Computed values

r2SCAN meta-GGA gives a Pb-for-Bi substitution (Pb_Bi) (6-fold site) in monoclinic ScBi3O6 (P21/c) (site fraction 1/12) a cell spin magnetic moment of 1 Bohr magnetons and a largest atomic spin magnetic moment of 0.187 Bohr magnetons. GGA-PBEsol predicts that rhombohedral Hf6SnC (R-3) has a ΔHf of -0.36 eV/atom. HSE06 hybrid DFT predicts that the (110) surface of Ru2PtNiAl4 (P4mm) (6.4 Å film) (remark: doubtful: it includes the strain energy of another functional's geometry) has a surface energy of 1.98 J m⁻². r2SCAN meta-GGA gives monoclinic Ga6NPAs4 (Cm) a cell parameter a of 16.64 Å, a b-axis length of 3.860 Å and a unit cell dimension c of 7.736 Å. DFT-LDA gives a freestanding sheet of monoclinic Hf2S3Se (P21/m) (1L) an electron affinity of 5.39 eV. GGA-PBEsol predicts that the (10-10) hexagonal HfN surface (P63/mmc) (5.4 Å thin film) has a surface energy of 2.28 J m⁻². SevenNet-l3i5 (machine-learned potential) predicts that hexagonal TaNiSi (P-62m) has a compression modulus of 202 GPa. r2SCAN meta-GGA predicts that a neutral Ti-on-Ga antisite (next to 1 Hf and 8 Ti) in HfTi3Ga2 (Pmc21) (24-atom cell, from the pure elements) has a formation energy of 1.99 eV. HSE12 gives the (001) monoclinic RbSnCl2I surface (P21/m) (8.2 Å thin film) (remark: doubtful: the cell's symmetry or starting geometry may have kept it from a lower structure) a calculated minimum direct energy gap of 3.115 eV. DD-RSH-CAM gives the neutral Br vacancy (V_Br) in cubic Ca3SbBr3 (Pm-3m) (28 atoms per supercell) a calculated largest Eg near the Fermi energy of 1.486 eV, a calculated E_gap (HOMO-LUMO) of 1.421 eV, a cell spin magnetic moment of 1 Bohr magnetons and a largest atomic spin magnetic moment of 0.039 Bohr magnetons. r2SCAN meta-GGA predicts that a Zr-for-Ta substitution (Zr_Ta) in monoclinic TaW4Mo (P21/m) (site fraction 1/4) has an electronic DOS in a window of about ±0.4 eV centered on the Fermi energy of 0.405 states/eV per atom. HSE06 hybrid DFT gives a neutral Cu antisite on the Rh site (Cu_Rh) in tetragonal RhCu (P4/nmm) (32-atom supercell, Rh-rich conditions) (remark: doubtful: it includes the strain energy of another functional's geometry) a formation energy of 0.13 eV. GGA-PBEsol predicts that the (001) surface of ZrTi4 (I4/m) (8.3 Å film) has an electronic DOS in a window of about ±0.2 eV centered on the Fermi energy of 1.935 states/eV per atom. SevenNet-0 (machine-learned potential) predicts that a Hf-for-Ti substitution (Hf_Ti) in tetragonal Ti4TaN4 (I4/m) (site fraction 1/16) has an energy of substitution of 0.29 eV. DFT-LDA predicts that the neutral Pt vacancy (V_Pt) (site 3 of 6) in monoclinic Ir2Pt6GeSi7 (Pm) (32 atoms per supercell) has an electronic DOS in a window of about ±0.4 eV centered on the Fermi energy of 0.218 states/eV per atom. r2SCAN meta-GGA gives a Sb-for-Ga substitution (Sb_Ga) in GaAs (3.7% Sb-doped) (remark: doubtful: the k-mesh, or the interpolation on it, may be too coarse) an average bond length at the dopant site (4 nearest neighbors) of 2.710 Å. rigid-ion Morse (force field) gives tetragonal BaSrZr2O6 (I-42m) (remark: without LO-TO splitting) a maximum zone-center phonon frequency (no LO-TO splitting) of 943 cm⁻¹. PET-OMat-S (machine-learned potential) gives the neutral Sn vacancy (V_Sn) in tetragonal MnCo2Sn (P4/mmm) (32 atoms per supercell, pure elements as reference) a formation energy of 2.78 eV. r2SCAN meta-GGA gives the (110) tetragonal Hf5NbRh4 surface (P4/mmm) (4.7 Å thin film) a surface energy of 1.75 J m⁻². MACE-MPA-0 (machine-learned potential) gives monoclinic In3GaAl4As8 (Pm) a cell volume per atom of 25.6 A^3/atom. GGA-PBEsol gives the (11-20) hexagonal TaMo2CN2 surface (P-6m2) (4.3 Å thin film) an electronic DOS in a window of about ±0.2 eV centered on the Fermi energy of 0.680 states/eV per atom. GGA-PBEsol gives an As-for-S substitution (As_S) (site 2 of 3) in orthorhombic Mg2Cd3S3Se2 (Imm2) (site fraction 1/9) a cell spin magnetic moment of 1 Bohr magnetons and a largest atomic spin magnetic moment of 0.347 Bohr magnetons. r2SCAN meta-GGA gives a P-for-O substitution (P_O) in rhombohedral Fe2O3 (R-3c) (site fraction 1/24) (remark: doubtful: the cells may be in different spin or electronic states, so their differences needn't come from the stated change) a cell spin magnetic moment of 57 Bohr magnetons. r2SCAN+D3(BJ)+SOC gives the (11-20) trigonal AgAuPdSn surface (P3m1) (6.2 Å thin film) an electronic DOS in a window of about ±0.2 eV centered on the Fermi energy of 0.357 states/eV per atom.